DFT results

Compound, Symmetry, Case, Method, Wire-grid extinction ratio at 234 nm [dB], Wire-grid transmittance at 234 nm [%]
bismuth copper oxysulfide, "P4/nmm, No. 129", "gap: HSE06, wavelength: 234, period: 100, width: 30, height: 150", "Meep, on r2SCAN+rVV10 with the gap of HSE06", 41.4, 38